Simulation summary

| Crystal | Symmetry | System | Method | Remark | Surface energy per unit area [J/m2] |
|---|---|---|---|---|---|
| SrLaNiRuO6 | Pc, monoclinic | (001) face | r2SCAN | may be polar | 1.46 |
| tetragonal BaO2 | - | (001) face | r2SCAN | - | 0.34 |
| Cd2ZnS3 | Imm2, orthorhombic | (010) face | r2SCAN | - | 0.49 |
| LaAl2Si2 | P-3m1 | (10-12) surface | r2SCAN | - | 0.89 |
| La2InTe | P4/mmm, tetragonal | (001) face | r2SCAN+rVV10 | - | 0.75 |
| Pd20Te7 | R-3 | (2-1-13) surface | r2SCAN | - | 0.92 |
| LuCo3Be2 | P6/mmm | (11-22) surface | PBEsol | - | 2.61 |
| Ta4Nb4Ru | R3, rhombohedral | (11-23) face | r2SCAN+rVV10 | - | 2.81 |